Ni2WTi3(110) (space group P4/mmm), thickness t = 4.4 Å; EAM (force field); surface energy per unit area 1.7 J/m2
HgZnBa4O6 (space group Cc); GGA-PBEsol (remark: doubtful); mh* (harmonic average over directions) 2.633 mₑ